Simulation summary

Task: estimate the r²SCAN+D3(BJ)-ATM result for NaGeH3 (P21/m).
Answer: static dielectric constant κ 8.3

Q: What does r2SCAN meta-GGA give for ZrVAg (P4/nmm) (at 5 GPa)?
A: The volume strain εV is -3.856 %.

Q: What does PET-MAD-S 1.6 (machine-learned potential) give for NaYIn2Br6 (R3) (applied [0001]–[11-20] shear of +5.4%)?
A: The strain energy is 2.356 meV atom⁻¹ and the shear stress component is 0.385 GPa.

Q: What does DFT-LDA give for Ru4GeSi (P4/mmm) (on the lattice of Pt4GeSi)?
A: The density of states within about 0.2 eV of the Fermi energy is 1.413 states/eV per atom.

Task: estimate the vdW-DF-cx result for HfNiGe (Pnma).
Answer: density of states within about 0.4 eV of the Fermi energy 0.395 states/eV per atom

Task: estimate the DFT (PBEsol) result for Lu2BiSbO8 (C2).
Answer: bulk modulus K 152 GPa

Q: What does vdW-DF-C09 give for Ba5SrSSe3Te2 (Cm) (remark: doubtful)?
A: The conduction-band effective mass is 0.37 mₑ.

Task: estimate the r2SCAN meta-GGA result for MgZnSeS (I4_1md).
Answer: lowest zone-center optical phonon frequency (negative if imaginary) -69.12 cm⁻¹